DFT results

| Compound | System | Theory | Remark | Shortest adsorbate–surface Co–In distance [angstrom] | Largest change in Co-C bond length on adsorption [angstrom] | Largest Δd(C-C) on adsorption [angstrom] |
|---|---|---|---|---|---|---|
| CoCp(CO)2 adsorbed on bare In0.5Ga0.5As(110) | coverage 0.69 per nm², intact | r²SCAN+rVV10 | the alloy is an ordered stand-in | 2.93 | 0.038 | 0.022 |